Simulation summary

crystal & case & functional & remark & lowest segregation energy E_seg,min with respect to the most stable solute site in bulk Ru (negative if bound) [eV] \\
\hline
P at the (101̄3)[12̄10] symmetric tilt grain boundary in hcp Ru & 1.5 solute atoms per nm² & DFT (PBEsol) & the same calculation in r2SCAN missed its lab check & -1.08 \\